According to r2SCAN+SOC, AcGaF₆ (R3̄m) has an electron effective mass of 0.48 electron masses.
At the DFT (LDA) level, Ba₂SrIn₃Sn₃H₃ (R3) shows an electron effective mass of 0.26 electron masses.
According to HLE16, KSrRhH₆ (F4̄3m) has an electron effective mass of 0.75 electron masses.
According to DFT-r2SCAN, GeBi₂STe₃ (R3m) has an electron effective mass of 1.07 electron masses.
At the DFT-HSE06 level, CaGeF₆ (R3̄) shows an electron effective mass of 0.64 electron masses.
According to r2SCAN+D3(BJ), Sr2AgAuAsPO8 (Amm2) has an electron effective mass of 0.41 electron masses.
According to GAM, ordered Ba₂PCl₀.₅Br₀.₅ (P2/m) (remark: doubtful) has an electron effective mass of 0.54 electron masses.
According to DFT-r2SCAN, BaSrHgSb₂ (Cmc2₁) has an electron effective mass of 0.12 electron masses.